Simulation summary

According to r²SCAN on r²SCAN+rVV10 geometries, a surface C atom (bonded to 3 H, and to C of the adsorbate; 0.2 Å below the adsorbate-free surface's top heavy atom) beside reacted 2,2,6,6-tetramethyl-3,5-heptanedione (enol) (turned into C12H23O2 (with CH3 from the slab, on Si)) on a-SiO2 with 2.1 OSiMe3/nm² and 2.1 OH/nm² (surface concentration Γ = 0.69 nm⁻²) (remark: one small patch, and a learned potential made the glass; the surface is metastable, as it has a lower form; other products may be lower) has a C Bader charge (ground state) of 0.05 e and an atoms-in-molecules (AIM) charge on C with the core vacancy present and its charge counted of -1.10 e.

At the r²SCAN on r²SCAN+rVV10 geometries level, a C atom (bonded to 3 H and N; 1.7 Å above the adsorbate-free surface's top heavy atom) of intact adsorbed HfCp(NMe2)3 on F-terminated m-HfO2(-111) (18.3 F nm⁻²) (surface concentration Γ = 0.76 nm⁻²) (remark: the surface is metastable, as it has a lower form; a bond of the surface opens) shows a C Bader charge (ground state) of 0.39 e, an atoms-in-molecules (AIM) charge on C with the core vacancy present and its charge counted of -0.75 e and an adsorbate Bader electron gain in the core-hole state (overstates charge transfer) of 0.06.

According to r²SCAN on r²SCAN+rVV10 geometries, a C atom (bonded to 3 H and Al; C-Al 2.03 Å) of intact adsorbed Al2Me6 on hydroxylated α-Al2O3(0001), with 15.3 bridging OH per nm² (coverage 0.73 per nm²) (remark: partly dissociated, with a bond stretched by over 18%) has a C Bader charge (ground state) of -0.78 e, an atoms-in-molecules (AIM) charge on C with the core vacancy present and its charge counted of -1.45 e and an adsorbate Bader electron gain in the core-hole state (overstates charge transfer) of 0.08.

At the r²SCAN on r²SCAN+rVV10 geometries level, a C atom (in C9H17N2Zr; bonded to H, 2 C and Zr; one of 5 alike) of the adsorbed product of the step O-H* + ZrCp(NMe2)3 → O-Zr(C5H5)(NMe2)2* + HNMe2 on ZrO2(001) (monoclinic, hydroxylated, bridging OH at 7.5 nm⁻²) (surface concentration Γ = 0.93 nm⁻²) (remark: the product may have lower forms) shows a C Bader charge (ground state) of -0.10 e, an atoms-in-molecules (AIM) charge on C with the core vacancy present and its charge counted of -1.29 e, an adsorbate Bader electron gain in the core-hole state (overstates charge transfer) of 0.18 and a range (max − min) of C 1s shifts over like atoms in the initial-state approximation of 0.11 eV.

At the r²SCAN on r²SCAN+rVV10 geometries level, a C atom (bonded to O and 2 C) of intact adsorbed acetylacetone (enol) on clean h-La2O3(0001) surface (surface concentration Γ = 0.83 nm⁻²) (remark: at best metastable, as a reacted form is lower) shows a C Bader charge (ground state) of 0.60 e.

At the r²SCAN on r²SCAN+rVV10 geometries level, a C atom (in C6H18N3Zr; bonded to 3 H and N; one of 6 alike) of the adsorbed product of the step O-H* + Zr(NMe2)4 → O-Zr(NMe2)3* + HNMe2 on OH/H-terminated Ge(100)-(2×1) (one of each per dimer, all OH on the same side of the dimer row) (surface concentration Γ = 0.78 nm⁻²) (remark: the product may have lower forms) shows a C Bader charge (ground state) of 0.35 e, an atoms-in-molecules (AIM) charge on C with the core vacancy present and its charge counted of -0.76 e, an adsorbate Bader electron gain in the core-hole state (overstates charge transfer) of 0.12 and a range (max − min) of C 1s shifts over like atoms in the initial-state approximation of 0.40 eV.

According to r²SCAN on r²SCAN+rVV10 geometries, a C atom (in C5H2F6O2; bonded to O and 2 C, and to Si of the surface) of reacted hexafluoroacetylacetone (enol) (inserted into a surface Si-Si bond) on NH2/H-terminated Si(100)-(2×1) (one of each per dimer, all NH2 on the same side of the dimer row) (surface concentration Γ = 0.85 nm⁻²) (remark: other products may be lower) has a C Bader charge (ground state) of 0.03 e, an atoms-in-molecules (AIM) charge on C with the core vacancy present and its charge counted of -0.69 e and an adsorbate Bader electron gain in the core-hole state (overstates charge transfer) of 0.33.

According to DFT-r2SCAN, a defect pair of a Ga dopant on a Si site and the H interstitial (Ga(Si)–H(i)) in 4H-silicon carbide (4H host, defect of charge 0 at the Si site having 4 C atoms between 1.89 and 1.90 Å away) has a net atomic charge from Bader analysis for one C atom 1.7 Å from the center of the defect of -2.04 e, a net atomic charge from Bader analysis for one C atom 1.9 Å from the center of the defect of -2.51 e, an average partial charge from Bader analysis of 2 carbon atoms 2.4 Å away from the defect center of -2.51 e, an average partial charge from Bader analysis of 2 silicon atoms 2.8 Å away from the defect center of 2.79 e, an average partial charge from Bader analysis of 3 silicon atoms 2.9 Å away from the defect center of 2.77 e and an average partial charge from Bader analysis of 2 carbon atoms 3.2 Å away from the defect center of -2.76 e.

At the r²SCAN on r²SCAN+rVV10 geometries level, a C atom (in CO; bonded to O, and to N and Si of the surface) of reacted CO (inserted into a surface Si-N bond) on a-Si3N4 whose surface holds 4.3 F and 4.3 NH per nm² (surface concentration Γ = 0.86 nm⁻²) (remark: one small patch, and a learned potential made the glass; the surface is metastable, as it has a lower form; other products may be lower; less sure, as electrons probably drifted into a level that the hole pulls down) shows an atoms-in-molecules (AIM) charge on C with the core vacancy present and its charge counted of 0.02 e and an adsorbate Bader electron gain in the core-hole state (overstates charge transfer) of 1.02.